Simulation summary

1. TaIrBe (space group Pnma): r2SCAN net spin moment 0.00 Bohr magnetons per atom
2. Y2Ni2I (space group P63/mmc): r2SCAN+rVV10 formation energy per atom -0.72 eV per atom
3. Li3Fe3Te2O12 (space group P2): r2SCAN site magnetic moment (max.) 3.92 μB, saturation magnetisation μ_0M_s 0.00 T, E(lowest non-FM order) − E(FM) -122 meV per magnetic atom
4. CaB2S4 (space group I-4): PBE0 theoretical bandgap 5.20 eV